Computed values

At the PBEsol level, the O interstitial (O_i) in Ta3Ru5B2 [P4/mbm] shows an E_bind (single O interstitial) of 0.60 eV, a relaxation volume Ω_rel of an interstitial oxygen atom of 7.7 Å^3 and a change in total magnetization of the cell upon insertion of one O atom of 0.00 μB.
At the r2SCAN level, a (001)-oriented surface of Ca23MgHf4O32 [Cmmm] shows a surface energy per unit area of 0.83 J m-2.